Task: estimate the hybrid DFT (HSE06) result for BiLiSrTe3 [#11].
Answer: mean distance from Bi to its 6 nearest neighbours 3.139 Å